First-principles data

| Crystal | Space group | Case | Functional | Result | measured |
|---|---|---|---|---|---|
| CsTl₄F₅ | R-3m, #166 | - | r2SCAN meta-GGA | crystallographic density D_x 7.69 g/cm^3; energy relative to competing phases 56 meV per atom; cohesive energy (E_coh) 3.36 eV atom⁻¹ | - |
| LaCu3Cr4O12 | Im-3 | - | r2SCAN meta-GGA | ΔE_f -2.0 eV atom⁻¹ | - |
| Cl2·2H2O | P21/c | - | r2SCAN meta-GGA | average volume per atom 13 A^3/atom | - |
| Sc2Ni2Be15 | R-3m | - | r2SCAN meta-GGA | average volume per atom 10 A^3/atom | - |
| Au₂ReCl₆ | I4/m, #87 | - | r2SCAN+rVV10 | calculated minimum direct energy gap 0.75 eV | - |
| CoF₃ | C2/c, #15 | transition: Néel | PBE+U linear response | Curie-Weiss temperature from linear response -457 K; spin-wave bandwidth (linear response) 73 meV; spin-wave velocity (linear response) 24.6 km/s | - |
| Li₂FeO₃ | C2/c, #15 | - | r2SCAN+U | calculated minimum direct energy gap 1.23 eV | - |
| MgNiSi | P4122 | no spin | r2SCAN meta-GGA | compression modulus 127 GPa | - |
| β-PbO₂ | - | - | HSE06 hybrid DFT | calculated minimum direct energy gap 0.39 eV; crystallographic density D_x 9.55 g/cm^3 | density 9640 kg/m³ (298 K) |
| MoPt₂Si₃ | Pmc2₁, #26 | - | GGA-PBE | crystallographic density D_x 10.55 g/cm^3; energy relative to competing phases -12 meV per atom; cohesive energy (E_coh) 5.81 eV atom⁻¹; total DOS at the Fermi energy 0.20 per eV per atom | - |
| Fe₂O₃ | P6₃/mmc, #194 | - | r2SCAN+U | calculated minimum direct energy gap 1.89 eV | Fe2O3 (corundum, R-3c): smallest direct gap 2.58 eV (photoelectrochemical spectral response) |
| BaMnO₄ | I4₁/amd, #141 | - | GGA-PBE | crystallographic density D_x 3.94 g/cm^3; cohesive energy (E_coh) 5.12 eV atom⁻¹; total DOS at the Fermi energy 0.80 per eV per atom | BaMnO4 (Pnma): density 4.85 g/cm³ (298 K) |